Compound, Space group, Method, Result
NiNbO4, "P2/c, #13", r²SCAN+U, m(Ni) 1.07 μ_B
CuZn2AsO6, "C2/c, #15", r²SCAN, incompressibility 166 GPa
C2H4LiO5P, "P2_1/c, #14", r²SCAN+rVV10, K/G 2.28; longitudinal sound velocity 4.94 km/s; shear wave velocity 2.60 km/s; Debye sound velocity vD 2.90 km/s; Debye temp. 410 K; theoretical minimum κL 1.3 W m⁻¹ K⁻¹
Rb2CdPuS4, "P2/m, #10", HSE06, calculated band-gap energy 1.4 eV